First-principles data

- gas-phase ion-pair formation e⁻ + Si(NEt2)(OMe)3 → Si(OMe)3⁻ + NEt2⁺ (rearranged) + e⁻: r2SCAN-D4//ωB97X-D3(BJ) (remark: not checked against measurements) E_th (thermochemical, 0 K) 7.99 eV
- gas-phase EI fragmentation VOCl + e⁻ → [VO]⁺ + Cl + 2e⁻: CCSD(T)//ωB97X-D3(BJ) (remark: not checked against measurements; some of this molecule's thresholds have a large triples correction) E_th (thermochemical, 0 K) 11.73 eV
- reaction GeOCl2(g) + e⁻ → GeOCl(g) + Cl⁻(g): PBE0-D3(BJ)//ωB97X-D3(BJ) (remark: not checked against measurements) E_th (thermochemical, 0 K) -0.25 eV
- the gas-phase dissociative electron attachment e⁻ + NbFCl3 → NbCl3 + F⁻: PBE0-D3(BJ)//ωB97X-D3(BJ) (remark: not checked against measurements) E_th (thermochemical, 0 K) 2.26 eV